[SevenNet-0 (machine-learned potential)] strontium monofluorophosphate (SrPO3F) (P21/c, #14): lowest zone-centre optic mode frequency (negative when imaginary) = 68.59 cm⁻¹
[DFT-PBEsol] ScPdIn2 (Cmcm, #63): lowest zone-centre optic mode frequency (negative when imaginary) = 69.36 cm⁻¹
[DFT-PBEsol] Ti2Ir3Sn2 (R3m): lowest zone-centre optic mode frequency (negative when imaginary) = 49.86 cm⁻¹
[DFT-PBEsol] La2LuScO6 (P3m1, #156): lowest zone-centre optic mode frequency (negative when imaginary) = 63.47 cm⁻¹
[PET-OMat-S (machine-learned potential)] Co4Pt4Ni (I4/mmm, #139): lowest zone-centre optic mode frequency (negative when imaginary) = 69.58 cm⁻¹
[DFT-PBEsol] SnHg3Se4 (I-42m, #121): lowest zone-centre optic mode frequency (negative when imaginary) = 15.08 cm⁻¹
[DFT-PBEsol] V5Cr (Cmmm, #65): lowest zone-centre optic mode frequency (negative when imaginary) = 168.0 cm⁻¹
[SevenNet-0 (machine-learned potential)] Sc4Pt2Ag (R-3m, #166): lowest zone-centre optic mode frequency (negative when imaginary) = 55.50 cm⁻¹